- cubic Co₂W [Fd3̄m, #227]: PBEsol formation enthalpy 0.0 eV per atom
- tetragonal Mo₂RuTi₂ [I4/mmm, #139]: PBEsol VRH Poisson's ratio 0.286, longitudinal sound speed in the polycrystalline material 6.516 km s⁻¹, S-wave velocity of the polycrystalline material 3.566 km s⁻¹, θ_D from elastic constants 481.8 K
- MgBe3Se3Te [Pmm2]: rMS-RPBEl average electron effective mass 0.36 mₑ
- Cs2Ac2SeS3 [Pm], -0.8% uniaxial strain along [100]: r2SCAN lowest zone-center optical phonon frequency (negative if imaginary) 41.16 1/cm, mean clamped-ion dielectric constant 4.206, n_avg (long-wavelength limit, mean over directions) 2.051
- cubic NiTi₂W [Fm3̄m, #225], +1.5% axial strain in the [001] direction: EAM (force field) (remark: without LO-TO splitting) highest phonon wavenumber at q = 0 (without LO–TO splitting) 250 1/cm
- γ-Mg₂O₄Si: r2SCAN average lattice thermal conductivity at 300 K 35.79 W/m-K, lattice thermal conductivity (κ_xx + κ_yy + κ_zz)/3 at 300 K with one isotope per element 37.04 W/m-K; vs measured: Mg2O4Si (forsterite, Pnma): thermal conductivity = 5.573 W/(m K)
- tetragonal GaInNa₂Te₄ [I4̄, #82]: PBEsol (remark: without LO-TO splitting) highest phonon wavenumber at q = 0 (without LO–TO splitting) 208 1/cm
- tetragonal Bi₄CdMgSn₂ [I4̄, #82]: PBEsol average DOS within approximately ±0.2 eV of the Fermi level 0.067 states/eV per atom